{"formula": "delafossite PrCuO2", "xc": "r²SCAN+rVV10", "compression modulus [GPa]": 117}